Calculated properties

Formula  Space group  Theory  Result  lab value
Ba3Hf2O7 (barium hafnium oxide)  I4/mmm, #139  r2SCAN  ρ 7.70 g/cc; energy above the convex hull of competing phases -1 meV atom⁻¹; cohesive energy 6.75 eV/atom  -
Sr2Cr3As2O2  I4/mmm, #139  r2SCAN  ρ 5.57 g/cc; energy above the convex hull of competing phases -28 meV atom⁻¹; cohesive energy 4.39 eV/atom; density of states at the Fermi level 0.37 per eV per atom  -
Ca3AlAs3  Pnma  r²SCAN+rVV10  ρ 3.63 g/cc; energy above the convex hull of competing phases -28 meV atom⁻¹; cohesive energy 4.07 eV/atom  -
AgCdAlTe3 (silver cadmium aluminum telluride)  Cm, #8  r2SCAN  ρ 5.41 g/cc; energy above the convex hull of competing phases 20 meV atom⁻¹; cohesive energy 2.85 eV/atom  -
Cu2CdIn2Se5 (copper cadmium indium selenide)  C2221, #20  r2SCAN  ρ 5.65 g/cc; energy above the convex hull of competing phases 5 meV atom⁻¹; cohesive energy 3.22 eV/atom  -
Sc2MgGa2 intermetallic  P4/mbm, #127  r2SCAN  ρ 4.24 g/cc; energy above the convex hull of competing phases -8 meV atom⁻¹; cohesive energy 3.66 eV/atom; density of states at the Fermi level 0.60 per eV per atom  -
Rh5Ir3 intermetallic  P4/mmm, #123  r2SCAN  ρ 16.29 g/cc; energy above the convex hull of competing phases 10 meV atom⁻¹; cohesive energy 6.09 eV/atom; density of states at the Fermi level 1.10 per eV per atom  -
MnCoGa intermetallic  P-3m1, #164  r2SCAN  ρ 7.99 g/cc; energy above the convex hull of competing phases 24 meV atom⁻¹; cohesive energy 3.83 eV/atom; density of states at the Fermi level 0.51 per eV per atom  -
Pt2Si  I4/mmm  r2SCAN  ρ 14.99 g/cc; energy above the convex hull of competing phases -73 meV atom⁻¹; cohesive energy 6.11 eV/atom; density of states at the Fermi level 0.23 per eV per atom  density 16.268 g/cm³ (X-ray)
L12 ScGa3  -  r2SCAN  ρ 6.25 g/cc; energy above the convex hull of competing phases -45 meV atom⁻¹; cohesive energy 3.65 eV/atom; density of states at the Fermi level 0.43 per eV per atom  -
LaSnBi intermetallic  Cmcm, #63  r2SCAN  ρ 8.17 g/cc; energy above the convex hull of competing phases 38 meV atom⁻¹; cohesive energy 3.99 eV/atom; density of states at the Fermi level 0.34 per eV per atom  -
Sc3SbTe2  R-3m, #166  r²SCAN+rVV10  ρ 5.60 g/cc; energy above the convex hull of competing phases -1 meV atom⁻¹; cohesive energy 4.72 eV/atom; density of states at the Fermi level 0.50 per eV per atom  -